We ran r2SCAN+rVV10 on AgCo2Se4 (space group Fd-3m, No. 227) and found that its volumetric mass density is 6.82 g/cm³, its decomposition energy ΔEd (compound minus competing phases) is 20 meV atom⁻¹, its cohesive energy is 3.71 eV per atom and its total DOS at the Fermi energy is 0.45 per eV per atom.
We ran r2SCAN on Sc2HfGe3 (space group Cmcm, No. 63) and found that its volumetric mass density is 7.20 g/cm³, its decomposition energy ΔEd (compound minus competing phases) is 0 meV atom⁻¹, its cohesive energy is 5.17 eV per atom and its total DOS at the Fermi energy is 0.34 per eV per atom.
We ran r2SCAN+rVV10 on Sn(CN2)2 (space group Pbcn, No. 60) and found that its volumetric mass density is 3.35 g/cm³, its decomposition energy ΔEd (compound minus competing phases) is 129 meV atom⁻¹ and its cohesive energy is 5.34 eV per atom.
We ran r2SCAN on BeCN2 (space group P2_1/c, No. 14) and found that its volumetric mass density is 2.70 g/cm³, its decomposition energy ΔEd (compound minus competing phases) is 7 meV atom⁻¹ and its cohesive energy is 5.84 eV per atom.
In the lab, S (Fddd) shows a cohesive energy of 279 kJ/mol (atomization enthalpy at 298 K). In the lab, S (rhombic α, Fddd) shows a density of 2.07 g/cm³ (293 K). When S (space group P3_221, No. 154) is calculated with r2SCAN+rVV10, the volumetric mass density is 2.24 g/cm³, the decomposition energy ΔEd (compound minus competing phases) is 22 meV atom⁻¹ and the cohesive energy is 3.03 eV per atom.
When Sr8Zn4Ta3SbO20F4 (space group P-1) is calculated with r2SCAN+rVV10, the volumetric mass density is 6.62 g/cm³, the decomposition energy ΔEd (compound minus competing phases) is 35 meV atom⁻¹ and the cohesive energy is 5.74 eV per atom.
When WCrSn (space group I4/mmm, No. 139) is calculated with r2SCAN, the volumetric mass density is 11.28 g/cm³, the cohesive energy is 4.73 eV per atom and the total DOS at the Fermi energy is 0.085 per eV per atom.
We ran r2SCAN on Ta4Mo9Sb2As2 (space group C2/m, No. 12) (without spin polarization) and found that its volumetric mass density is 11.19 g/cm³, its cohesive energy is 5.61 eV per atom and its total DOS at the Fermi energy is 0.536 per eV per atom.
When Li2AgAs (space group Pnma, No. 62) is calculated with r2SCAN+rVV10, the volumetric mass density is 4.65 g/cm³ and the cohesive energy is 2.83 eV per atom.
We ran r2SCAN on NaFe10Co12Bi2 (space group Pmmm, No. 47) and found that its volumetric mass density is 8.19 g/cm³, its decomposition energy ΔEd (compound minus competing phases) is 38 meV atom⁻¹, its cohesive energy is 4.53 eV per atom and its total DOS at the Fermi energy is 0.32 per eV per atom.
We ran r2SCAN+rVV10 on Zn6Sn5SiSb3As9 (space group P1) (no spin) and found that its volumetric mass density is 5.51 g/cm³ and its cohesive energy is 3.01 eV per atom.
When Ni2MoO6 (space group P4_2/mnm, No. 136) is calculated with r2SCAN+U, the volumetric mass density is 5.71 g/cm³ and the decomposition energy ΔEd (compound minus competing phases) is 134 meV atom⁻¹.
We ran PBEsol on RbPbCl3 (space group Pnma, No. 62) and found that its volumetric mass density is 4.07 g/cm³ and its decomposition energy ΔEd (compound minus competing phases) is 4 meV atom⁻¹.
We ran r2SCAN on Pb4PtIr3O14 (space group R-3m) and found that its volumetric mass density is 11.11 g/cm³, its decomposition energy ΔEd (compound minus competing phases) is -4 meV atom⁻¹, its cohesive energy is 4.61 eV per atom and its total DOS at the Fermi energy is 0.30 per eV per atom.
When NiGeP (space group P2_1/c, No. 14) is calculated with r2SCAN, the volumetric mass density is 6.23 g/cm³, the decomposition energy ΔEd (compound minus competing phases) is 47 meV atom⁻¹, the cohesive energy is 4.25 eV per atom and the total DOS at the Fermi energy is 0.13 per eV per atom.
When LiMg3InTeSe4 (space group P1, No. 1) is calculated with r2SCAN+rVV10, the volumetric mass density is 3.88 g/cm³, the decomposition energy ΔEd (compound minus competing phases) is 45 meV atom⁻¹ and the cohesive energy is 3.50 eV per atom.
When Mg2MnN2 (space group P-3m1) is calculated with r2SCAN+rVV10, the volumetric mass density is 3.90 g/cm³, the decomposition energy ΔEd (compound minus competing phases) is 170 meV atom⁻¹ and the cohesive energy is 4.03 eV per atom.
When AgHBrF (space group Cmc21) is calculated with r2SCAN+rVV10, the volumetric mass density is 5.01 g/cm³, the decomposition energy ΔEd (compound minus competing phases) is 48 meV atom⁻¹ and the cohesive energy is 2.98 eV per atom.
We ran r2SCAN+rVV10 on Ga2Al5Te10 (space group R3, No. 146) and found that its volumetric mass density is 4.74 g/cm³, its decomposition energy ΔEd (compound minus competing phases) is 7 meV atom⁻¹ and its cohesive energy is 3.40 eV per atom.
We ran r2SCAN on MnBe2P2 (space group P-3m1, No. 164) and found that its volumetric mass density is 3.21 g/cm³, its decomposition energy ΔEd (compound minus competing phases) is 4 meV atom⁻¹ and its cohesive energy is 3.92 eV per atom.
When La3Ir3O11 (space group Pn-3, No. 201) is calculated with r2SCAN, the volumetric mass density is 9.05 g/cm³, the decomposition energy ΔEd (compound minus competing phases) is -15 meV atom⁻¹, the cohesive energy is 5.99 eV per atom and the total DOS at the Fermi energy is 0.12 per eV per atom.
When Er3Sb5O12 (space group I-43m, No. 217) is calculated with r2SCAN, the volumetric mass density is 7.06 g/cm³ and the decomposition energy ΔEd (compound minus competing phases) is -43 meV atom⁻¹.
When TiPt2 (space group Immm, No. 71) is calculated with r2SCAN, the volumetric mass density is 15.90 g/cm³, the decomposition energy ΔEd (compound minus competing phases) is 43 meV atom⁻¹, the cohesive energy is 6.29 eV per atom and the total DOS at the Fermi energy is 0.57 per eV per atom.
We ran r2SCAN on Ni3SnGe (space group Pmma, No. 51) and found that its volumetric mass density is 8.88 g/cm³, its decomposition energy ΔEd (compound minus competing phases) is 19 meV atom⁻¹, its cohesive energy is 4.45 eV per atom and its total DOS at the Fermi energy is 0.51 per eV per atom.
We ran PBEsol on Ba26TmO26N (space group Fm-3m, No. 225) and found that its volumetric mass density is 6.29 g/cm³ and its decomposition energy ΔEd (compound minus competing phases) is 22 meV atom⁻¹.
We ran r2SCAN+rVV10 on Tl2Cd2GaTa3O14 (space group C2/m, No. 12) and found that its volumetric mass density is 9.01 g/cm³, its decomposition energy ΔEd (compound minus competing phases) is 23 meV atom⁻¹ and its cohesive energy is 5.61 eV per atom.
When AuInSe2 (space group R-3m) is calculated with r2SCAN, the volumetric mass density is 7.07 g/cm³, the decomposition energy ΔEd (compound minus competing phases) is 54 meV atom⁻¹ and the cohesive energy is 3.14 eV per atom.
We ran r2SCAN on Ni7GaO12 (space group R3) and found that its volumetric mass density is 6.17 g/cm³, its decomposition energy ΔEd (compound minus competing phases) is 15 meV atom⁻¹, its cohesive energy is 4.66 eV per atom and its total DOS at the Fermi energy is 0.28 per eV per atom.
When Sc3CNCl2 (space group R3m, No. 160) is calculated with r2SCAN+rVV10, the volumetric mass density is 3.45 g/cm³, the decomposition energy ΔEd (compound minus competing phases) is 55 meV atom⁻¹ and the cohesive energy is 5.90 eV per atom.
We ran r2SCAN+rVV10 on Cu2ZnS3 (space group P6_3/mmc, No. 194) and found that its volumetric mass density is 4.60 g/cm³, its decomposition energy ΔEd (compound minus competing phases) is 194 meV atom⁻¹, its cohesive energy is 3.52 eV per atom and its total DOS at the Fermi energy is 0.16 per eV per atom.
When NaTi12B6N6S6 (space group P-62m) is calculated with r2SCAN, the volumetric mass density is 4.03 g/cm³, the decomposition energy ΔEd (compound minus competing phases) is 91 meV atom⁻¹, the cohesive energy is 6.04 eV per atom and the total DOS at the Fermi energy is 0.23 per eV per atom.
When Al4Si3P8 (space group P3m1, No. 156) is calculated with r2SCAN, the volumetric mass density is 2.45 g/cm³, the decomposition energy ΔEd (compound minus competing phases) is 100 meV atom⁻¹ and the cohesive energy is 4.08 eV per atom.